DFT results

compound, symmetry, theory, result
AgCd2InSe4, I-42m, r2SCAN, bulk elastic modulus 51 GPa
Ti7Al2O15, C2/m, "r²SCAN+DMFT at 600 K with no U on the anions, paramagnetic, from the conductivity under 0.5 eV", "ħω_p (DMFT, σ(ω) integrated from 0 to 0.5 eV) 1.80 eV"